ZnAl₂GeN₄ (I4̄, No. 82) by r2SCAN -> atomic volume 10.8 Å^3/atom
KPd₁₁Ag₂₄ (Cm, No. 8) by r2SCAN -> magnetic moment 0.00 μB per atom
RbTlAt₄ (I4mm, No. 107) by HSE06 -> calculated energy band gap 1.78 eV
red lead (Pb₃O₄), face: (0 0 1) by r2SCAN -> surface energy weighted by Wulff facet area fractions 0.37 J/m^2, relative area of the most exposed facet family in the Wulff construction 54 %, flatness of the minimum-surface-energy crystal shape 1, equilibrium crystal shape (ECS) elongation 2.49, sphericity Ψ of the equilibrium particle shape 0.84, 5 nm particle formation energy -1.103 eV per atom